Task: estimate the r2SCAN+rVV10 result for K4CaCe3S8 (R-3m).
Answer: mean Bader basin volume (K) 21.1 Å³, mean Bader basin volume (Ca) 13.6 Å³, mean Bader basin volume (Ce) 19.7 Å³ and mean Bader basin volume (S) 34.5 Å³

Q: What does r2SCAN+rVV10 give for rhombohedral Rb₂KEuCl₆ (R3̄m)?
A: The mean Bader basin volume (Rb) is 30.4 Å³, the mean Bader basin volume (K) is 20.4 Å³, the mean Bader basin volume (Eu) is 16.5 Å³ and the mean Bader basin volume (Cl) is 36.2 Å³.

Q: What does DFT (r2SCAN) give for Li4Pa3NpSe8 (R-3m)?
A: The mean Bader basin volume (Li) is 4.0 Å³, the mean Bader basin volume (Pa) is 22.5 Å³, the mean Bader basin volume (Np) is 21.9 Å³ and the mean Bader basin volume (Se) is 34.2 Å³.

Task: estimate the DFT (r2SCAN) result for monoclinic CoPd₄Pt₃ (C2/m).
Answer: mean Bader basin volume (Co) 10.7 Å³, mean Bader basin volume (Pd) 14.5 Å³ and mean Bader basin volume (Pt) 16.5 Å³

Q: What does DFT (r2SCAN) give for monoclinic Li₂CeYSe₄ (P2/m)?
A: The mean Bader basin volume (Li) is 4.2 Å³, the mean Bader basin volume (Ce) is 20.7 Å³, the mean Bader basin volume (Y) is 15.2 Å³ and the mean Bader basin volume (Se) is 37.6 Å³.

Task: estimate the DFT (r2SCAN) result for orthorhombic CePt (Cmcm).
Answer: mean Bader basin volume (Ce) 20.6 Å³ and mean Bader basin volume (Pt) 27.6 Å³

Q: What does r2SCAN+U give for tetragonal MgCoFeO₄ (P4₁22)?
A: The mean Bader basin volume (Mg) is 5.2 Å³, the mean Bader basin volume (Co) is 7.3 Å³, the mean Bader basin volume (Fe) is 7.5 Å³ and the mean Bader basin volume (O) is 12.8 Å³.

Q: What does DFT (r2SCAN) give for CeMg2Ag4 (I4/mmm)?
A: The mean Bader basin volume (Ce) is 22.2 Å³, the mean Bader basin volume (Mg) is 6.9 Å³ and the mean Bader basin volume (Ag) is 26.9 Å³.

Task: estimate the DFT (r2SCAN) result for monoclinic Sr₂Ca₃Ga₂ (C2/m).
Answer: mean Bader basin volume (Sr) 27.7 Å³, mean Bader basin volume (Ca) 25.5 Å³ and mean Bader basin volume (Ga) 59.0 Å³

Task: estimate the r2SCAN+rVV10 result for orthorhombic KCePuS₄ (Imma).
Answer: mean Bader basin volume (K) 22.4 Å³, mean Bader basin volume (Ce) 20.1 Å³, mean Bader basin volume (Pu) 20.2 Å³ and mean Bader basin volume (S) 35.9 Å³

Task: estimate the DFT (r2SCAN) result for tetragonal Ce₃PtIn₁₁ (P4/mmm).
Answer: mean Bader basin volume (Ce) 22.5 Å³, mean Bader basin volume (Pt) 25.2 Å³ and mean Bader basin volume (In) 25.8 Å³

Q: What does DFT (r2SCAN) give for tetragonal CoPd₁₂Pt₃ (P4/mmm)?
A: The mean Bader basin volume (Co) is 10.9 Å³, the mean Bader basin volume (Pd) is 14.6 Å³ and the mean Bader basin volume (Pt) is 17.0 Å³.

Task: estimate the DFT (r2SCAN) result for cubic CrCo (Pm3̄m).
Answer: mean Bader basin volume (Cr) 10.2 Å³ and mean Bader basin volume (Co) 12.6 Å³

Task: estimate the r2SCAN+rVV10 result for rhombohedral Rb₆OBr₃ (R3̄c).
Answer: mean Bader basin volume (Rb) 32.4 Å³, mean Bader basin volume (O) 19.9 Å³ and mean Bader basin volume (Br) 49.5 Å³

Q: What does DFT (r2SCAN) give for rhombohedral YbNi₃ (R3̄m)?
A: The mean Bader basin volume (Yb) is 14.4 Å³ and the mean Bader basin volume (Ni) is 13.7 Å³.

Q: What does r2SCAN+rVV10 give for rhombohedral Tl₃Sc₃NpSe₈ (R3̄m)?
A: The mean Bader basin volume (Tl) is 30.5 Å³, the mean Bader basin volume (Sc) is 10.9 Å³, the mean Bader basin volume (Np) is 19.9 Å³ and the mean Bader basin volume (Se) is 33.3 Å³.

Task: estimate the r2SCAN+rVV10 result for Sr3RhBi (C2/m).
Answer: mean Bader basin volume (Sr) 26.2 Å³, mean Bader basin volume (Rh) 38.8 Å³ and mean Bader basin volume (Bi) 60.1 Å³

Task: estimate the DFT (r2SCAN) result for monoclinic SrFeN₂ (P2₁/c).
Answer: mean Bader basin volume (Sr) 17.5 Å³, mean Bader basin volume (Fe) 9.2 Å³ and mean Bader basin volume (N) 15.8 Å³

Task: estimate the DFT (r2SCAN) result for Ce3Cu4Ge4 (Immm).
Answer: mean Bader basin volume (Ce) 20.4 Å³, mean Bader basin volume (Cu) 14.9 Å³ and mean Bader basin volume (Ge) 21.7 Å³

Task: estimate the r2SCAN+rVV10 result for monoclinic FePd₂Se₆ (C2/m).
Answer: mean Bader basin volume (Fe) 10.3 Å³, mean Bader basin volume (Pd) 15.3 Å³ and mean Bader basin volume (Se) 25.2 Å³

Task: estimate the DFT (r2SCAN) result for hexagonal La₃FeGa₅ (P6̄2m).
Answer: mean Bader basin volume (La) 23.1 Å³, mean Bader basin volume (Fe) 18.0 Å³ and mean Bader basin volume (Ga) 23.0 Å³

Task: estimate the r2SCAN+rVV10 result for triclinic C₁₀H₁₂CoNO₇P (P1̄).
Answer: mean Bader basin volume (N) 10.4 Å³, mean Bader basin volume (H) 4.7 Å³, mean Bader basin volume (Co) 9.2 Å³, mean Bader basin volume (C) 9.3 Å³, mean Bader basin volume (P) 3.4 Å³ and mean Bader basin volume (O) 15.4 Å³

Q: What does DFT (r2SCAN) give for Ba4CaAg (P4/mmm)?
A: The mean Bader basin volume (Ba) is 49.1 Å³, the mean Bader basin volume (Ca) is 64.3 Å³ and the mean Bader basin volume (Ag) is 44.7 Å³.

Task: estimate the DFT (r2SCAN) result for tetragonal Fe₅Al₄Si (P4/mmm).
Answer: mean Bader basin volume (Fe) 15.8 Å³, mean Bader basin volume (Al) 8.0 Å³ and mean Bader basin volume (Si) 9.8 Å³